* MgScRhZn(1 1 0) slab (space group F-43m), 6.8 Å film: r2SCAN near-Fermi-level density of states (DOS, window half-width ≈ 0.2 eV) 0.705 states/eV per atom
* Mo₃CoNi₂Si₃(0 1 0) slab (space group Imm2), 6.1 Å film: LDA electron work function 5.02 eV
* SnSi₆C₇ (space group R3), neutral native carbon interstitial, 28-atom cell: PBEsol total spin moment m_s of the cell 1.917 μ_B, maximum atom-resolved spin moment 0.266 μ_B
* NbMo₃S₈ (space group Cm), sheet, 2 layers: rev-vdW-DF2 near-Fermi-level density of states (DOS, window half-width ≈ 0.2 eV) 0.290 states/eV per atom